Calculated properties

crystal  method  remark  result
MnAl(001)/CaS(100)  r2SCAN+rVV10  this method failed a lab check: work of separation  work of separation per unit area 0.854 J m-2
P42/mnm ZnSb2O6(100) on P41212 TeO2(101)  r2SCAN+rVV10  -  work of separation per unit area 0.753 J m-2; shortest interatomic distance across the interface 1.98 Å; interface dipole potential 0.788 eV
PdS(101)/BeSe(110)  r2SCAN+rVV10  -  work of separation per unit area 1.03 J m-2; shortest interatomic distance across the interface 2.10 Å; interface dipole potential 0.335 eV
Fm-3m LiBr(110) on F-43m SiGe(110), fit 2  r2SCAN+rVV10  -  work of separation per unit area 0.712 J m-2; shortest interatomic distance across the interface 2.59 Å; interface dipole potential -0.987 eV
LaS(100)/TiN(100)  r2SCAN+rVV10  -  work of separation per unit area 1.17 J m-2; shortest interatomic distance across the interface 2.67 Å; ΔΦ (film relative to the substrate) -0.779 eV
Fm-3m HoTe(100) on Fm-3m NaBr(100), fit 2  r2SCAN+rVV10  this method failed a lab check: work of separation  work of separation per unit area 0.220 J m-2
SrMg(100)/BeO(10-10)  r2SCAN+rVV10  this method failed a lab check: work of separation  work of separation per unit area 0.974 J m-2
P63/mmc LaSeF(0001) on P63/mmc WS2(0001)  r2SCAN+rVV10  -  work of separation per unit area 0.206 J m-2; shortest interatomic distance across the interface 2.81 Å; interface dipole potential 0.0608 eV
cubic TaN(100)/Sr2TiO4(001)  r2SCAN+rVV10  this method failed a lab check: work of separation  work of separation per unit area 1.07 J m-2
Xe(111)/hexagonal BN(0001)  r2SCAN+rVV10  -  work of separation per unit area 0.192 J m-2; shortest interatomic distance across the interface 3.95 Å; interface dipole potential 0.0582 eV
KYS2(0001)/RbLuS2(0001), coincidence cell 3  r2SCAN+rVV10  -  work of separation per unit area 1.38 J m-2; shortest interatomic distance across the interface 3.20 Å; interface dipole potential 0.260 eV
LuTaO4(11-1)/InNbO4(11-1)  r2SCAN+rVV10  -  work of separation per unit area 2.53 J m-2; shortest interatomic distance across the interface 1.97 Å; interface dipole potential 0.0431 eV